When the (100) surface of Fe2As [P4/nmm] (ending in Fe2As over Fe2As) is calculated with r2SCAN, the mean tensile surface stress (τ_11 + τ_22)/2 is -1.2 N/m.
When perovskite copper selenite (001) [#62] (O-terminated, with 2 O beneath) is calculated with r2SCAN, the site-projected magnetic moment of the outermost Cu atoms is 0.65 μB.
We ran HSE06 on Zn on Ga's site next to a vacancy of Ga in wurtzite GaN [P63mc] (remark: Zn_Ga–v_Ga(-4) may not be converged; Zn_Ga–v_Ga can rearrange into a lower defect) and found that its E_bind for Fermi level at the conduction band minimum (isolated defects minus complex) is -1.45 eV.
We ran HSE06 on FO3ScSr2 (100) [#129] (FO3ScSr2-terminated, with FO3ScSr2 beneath, from the bulk band edges) and found that its ionization potential is 5.00 eV.